With r2SCAN+rVV10, we obtain for monoclinic (P21/c) HfO2 with Sc on 6.25% of the cation sites and Nb on 6.25% of the cation sites (stress-free, one quasi-random Hf28Sc2Nb2O64 cell) (remark: not checked against measurements) a shortest edge of the pseudocubic cell of 5.078 Å, a middle edge of the pseudocubic cell of 5.174 Å and a longest edge of the pseudocubic cell of 5.250 Å.
With DFT-r2SCAN, we obtain for the tetragonal P42/nmc phase of Hf₀.₅Zr₀.₅O₂ with Ca on 3.12% of the cation sublattice, 1.56% of O sites vacant for charge compensation and a further 1.56% vacant without compensation (zero external stress, random alloy modelled by one Zr₁₆Hf₁₅CaO₆₂ SQS) (remark: not checked against measurements) a shortest edge of the pseudocubic cell of 5.084 Å, a middle edge of the pseudocubic cell of 5.088 Å and a longest edge of the pseudocubic cell of 5.197 Å.
Calculations on the tetragonal (P42/nmc) phase of HfO₂ doped with Mg on 3.12% of cation sites, with 1.56% of the O sites vacant for charge compensation (lattice-matched to the polar phase's (111) plane under +2% biaxial strain, own minimum-energy orientation, cation disorder from a single Hf₃₁MgO₆₃ SQS) with DFT-PBEsol (remark: not checked against measurements; the tetragonal cell is distorted, and is tetragonal only on average) yield a shortest edge of the pseudocubic cell of 5.075 Å, a middle edge of the pseudocubic cell of 5.086 Å and a longest edge of the pseudocubic cell of 5.209 Å.
Calculations on monoclinic (P21/c) HfO2 with Lu on 6.25% of the cation sites and Ta on 6.25% of the cation sites (stress-free, one quasi-random Hf28Lu2Ta2O64 cell) with DFT-r2SCAN (remark: not checked against measurements) yield a shortest edge of the pseudocubic cell of 5.117 Å, a middle edge of the pseudocubic cell of 5.185 Å and a longest edge of the pseudocubic cell of 5.297 Å.